Calculated properties

According to HSE, monoclinic magnesium cadmium telluride MgCd2Te3 [C2] has a computed smallest direct gap of 1.596 eV.

According to MACE-MPA-0 (machine-learned potential), hexagonal SrHOCl [P63mc] (biaxially strained by +0.75% in the (11-20) plane) has an E_strained − E_unstrained of 0.403 meV/atom and an average in-plane normal stress (+ tensile, − compressive) of 0.440 GPa.

At the evGW@r²SCAN level, monoclinic phosphorus pentachloride (PCl5) [P21/c] shows a computed Eg of 6.3 eV.

According to vdW-DF2, PbNiC2O6 [R-3m] (at 2.5 GPa) has a magnetization M of 0.2 μ_B/atom.

According to r²SCAN, tetragonal indium aluminum nitride In2AlN3 [I4/mmm] has a mass per unit volume of 7.277 g/cm^3, a mean distance to the closest neighbouring atom of 2.133 angstrom, an a-axis lattice constant of 3.187 angstrom, a cell parameter along the c axis of 13.42 angstrom and an average of the 6 shortest interatomic distances from the N site of 2.249 angstrom.

According to r²SCAN, orthorhombic cadmium aluminate (CdAl2O4) [Imma] (biaxially strained by +3% in the (001) plane) has an effective mass of electrons of 0.31 m_0.

According to GGA-PBEsol, tetragonal Na-Ba-Cd-Bi compound NaBaCdBi [P4/nmm] has a mean density of states in a window of roughly ±0.2 eV centred on EF of 0.343 states/eV per atom.

According to DFT-LDA, Co3Ir3Al5Ge [Cmm2] (remark: doubtful: it includes the strain energy of another functional's geometry) has a formation energy of -0.7 eV/atom.

At the DFT-LDA level, Cu3Au-type Pt3V (3 GPa) (remark: doubtful) shows a mean magnitude of the group velocity on the Fermi surface of 2.503 10⁵ m/s.

At the r²SCAN0 level, Hf3ZrS8 [R-3m] shows a computed smallest direct gap of 2.626 eV.

At the HSE12s level, cubic lanthanum zinc oxide LaZn3O4 [Pm-3n] shows a volume of 13 Å³ per atom.

At the revTPSS level, tetragonal GeSc2Te4 [I-4] (remark: doubtful: it includes the strain energy of another functional's geometry) shows a formation energy of -0.6 eV/atom.